| Crystal | Space group | System | Functional | Remark | Result |
|---|---|---|---|---|---|
| CaMg<sub>2</sub>Sb<sub>2</sub> | P-3m1 | P = 8 GPa | PET-OMAD-S (machine-learned potential) | without LO-TO splitting | highest-frequency Γ mode without LO–TO splitting 289 cm-1 |
| ordered Zn<sub>0.2</sub>Hg<sub>0.8</sub>S<sub>0.2</sub>Se<sub>0.2</sub>Te<sub>0.6</sub> | Cm | - | HSE06 hybrid DFT | - | volume 31 Å^3/atom |